We ran RPBE//rev-vdW-DF2 on the reaction Ru(chd)(CO)3* → Ru(cyclo[CH2CHCHCHCHCH])(CO)3* + H* on Al-terminated RuAl(100) precovered with 14.9 Al per nm² (1.61 nm² cell, chd: 1,3-cyclohexadiene) (remark: the surface itself rearranges; the layer is metastable; the reactant is unbound in this method, so this means little) and found that its barrier height from the adsorbed reactant to the transition state is 1.77 eV. When the elementary step RhF$_{6}$* → RhF$_{5}$* + F* on H-covered Rh(111) with 9.9 preadsorbed H atoms per nm² (1.01 nm² surface supercell) is calculated with r²SCAN+rVV10//rev-vdW-DF2 (remark: the same calculation in rev-vdW-DF2 missed its lab check on clean surfaces' barriers; the energy of spin polarization is rev-vdW-DF2's; the slab's lower magnetic state isn't used), the barrier height from the adsorbed reactant to the transition state is 0.62 eV. When the reaction Al(Me-amd)Cl* → AlCl* + Me-amd* on Al-terminated Ni2Al3(10-11) (Me-amd: N,N'-dimethylacetamidinate) is calculated with r²SCAN+rVV10//rev-vdW-DF2 (remark: the same calculation in rev-vdW-DF2 missed its lab check), the barrier height from the adsorbed reactant to the transition state is 0.87 eV. When the reaction AlH3(N(CH3)3)* → AlH2(N(CH3)3)* + H* on Al/Ni-terminated NiAl(110) precovered with 1.2 iPr-dad per nm² (1.64 nm² cell, iPr-dad: 1,4-diisopropyl-1,4-diazabutadiene) is calculated with rev-vdW-DF2 (remark: this method missed its lab check on clean surfaces' barriers), the barrier height from the adsorbed reactant to the transition state is 0.07 eV and the transition-state level on the energy profile, with the gas-phase reactant as zero is -1.71 eV. We ran rev-vdW-DF2 on H$_{2}$O* → OH* + H* on Ir(211) precovered with 1.6 hfac nm⁻² (1.82 nm² cell, hfac: hexafluoroacetylacetonate) (remark: this method missed its lab check on clean surfaces' barriers) and found that its barrier height from the adsorbed reactant to the transition state is 0.98 eV and its transition-state energy relative to the separately adsorbed products is 1.22 eV. We ran rev-vdW-DF2 on the reaction Ru(CH3)Cp(CO)2* → Ru(cyclo[CCHCHCHCH])(CH3)(CO)2* + H* on Ru(0001) precovered with 10.1 O per nm² (1.59 nm² surface supercell) (remark: this method missed its lab check on clean surfaces' barriers) and found that its barrier height from the adsorbed reactant to the transition state is 1.32 eV. We ran rev-vdW-DF2 on the reaction H2* → 2 H* on Mo(110) precovered with 12.5 NH per nm² (1.12 nm² cell) (remark: this method missed its lab check on clean surfaces' barriers) and found that its barrier height from the adsorbed reactant to the transition state is 0.04 eV, its transition-state energy relative to the separately adsorbed products is 0.74 eV and its transition-state level on the energy profile, with the gas-phase reactant as zero is -0.06 eV. We ran r²SCAN+rVV10//rev-vdW-DF2 on the decomposition of Co(CH$_{2}$CHCH$_{2}$)(CO)$_{3}$* to Co(CO)$_{3}$* + CH$_{2}$CHCH$_{2}$* on N(CH$_{3}$)$_{2}$-covered Co/Si-terminated CoSi(100) at 2.6 N(CH$_{3}$)$_{2}$/nm² (1.56 nm² surface supercell) (remark: the same calculation in rev-vdW-DF2 missed its lab check on clean surfaces' barriers; an adsorbed state may be short-lived; the path may rise further; only an estimate, as no saddle converged; the slab's lower magnetic state isn't used; further bonds break past the saddle) and found that its barrier height from the adsorbed reactant to the transition state is 0.66 eV. When the reaction Al(CH3)3* → Al(CH3)2* + CH3* on Al-terminated θ-CuAl2(001) precovered with 3.8 (Cp) per nm² (1.83 nm² surface supercell) is calculated with rev-vdW-DF2 (remark: this method missed its lab check on clean surfaces' barriers; the surface itself rearranges; the barrier may be far too high, as the path may not begin at the reactant's lowest pose; the layer rearranges into a higher form than its reference, and a lower one may exist; the search may have missed a lower arrangement of the layer), the barrier height from the adsorbed reactant to the transition state is 1.60 eV. When the reaction MoOCl4* → MoOCl3* + Cl* on Si-terminated tetragonal MoSi2(112) precovered with 5.6 I per nm² (1.24 nm² cell) is calculated with optB88-vdW//rev-vdW-DF2 (remark: the same calculation in rev-vdW-DF2 missed its lab check on clean surfaces' barriers; the surface itself rearranges; the layer rearranges into a higher form than its reference, and a lower one may exist; the search may have missed a lower arrangement of the layer), the barrier height from the adsorbed reactant to the transition state is 0.26 eV. When the reaction Hdmap* → dmap* + H* on Al/Cu-terminated η2-CuAl(001) (axes b < c < a) (Hdmap: 1-dimethylamino-2-propanol, dmap: 1-dimethylamino-2-propoxide) is calculated with rev-vdW-DF2 (remark: this method missed its lab check), the barrier height from the adsorbed reactant to the transition state is 0.29 eV and the transition-state level on the energy profile, with the gas-phase reactant as zero is -1.21 eV. When CH$_{3}$CCHCCH$_{3}$(ads) → CH$_{3}$CCHCCH$_{2}$(ads) + H(ads) on CoSi$_{2}$(110) with mixed Co/Si termination is calculated with RPBE//rev-vdW-DF2, the barrier height from the adsorbed reactant to the transition state is 1.26 eV.